With PBEsol, we obtain for LaIr4B4 (space group P42/n) a density of states within about 0.4 eV of the Fermi level of 0.327 states/eV per atom.
With HSE06, we obtain for the (100) surface of YMn2Ge2 (space group I4/mmm) (3.9 Å film) (remark: doubtful: it includes the strain energy of another functional's geometry) a surface energy of 1.33 J/m².
With HSE06, we obtain for neutral Vac_Cd (site 5 of 5) in Cd5ZnSe4Te2 (space group Cm, No. 8) (supercell of 36 atoms) a calculated widest gap near the Fermi level of 1.427 eV and a calculated gap between filled and empty levels of 0.000 eV.
Calculations on the (100) surface of Co3NiSiGe (space group Pmn21) (7.4 Å film) with r2SCAN yield a net moment of 0.74 μB per atom.